GeSi4C in #44 by DFT-r2SCAN → density of states within about 0.2 eV of the Fermi level 0.015 states/eV per atom